According to PBEsol, the (11-20) surface plane of cesium magnesium thallium chloride CsMgTlCl6 (space group P312) (film 13.3 angstroms in thickness) has a calculated minimum vertical band gap of 1.857 eV.

At the HSE06@PBE level, the (1 1 0) surface plane of low-cristobalite aluminum phosphate (film 10.2 angstroms in thickness) shows a calculated minimum vertical band gap of 7.213 eV.

At the PBEsol level, the (11-20) surface plane of ordered Mg0.8Zn0.2Se (space group R3m) (film 4.1 angstroms in thickness) shows a calculated minimum vertical band gap of 2.739 eV.

According to PBEsol, the yttrium lutetium sulfide YLuS3 (space group Cmcm) has a calculated minimum vertical band gap of 0.968 eV.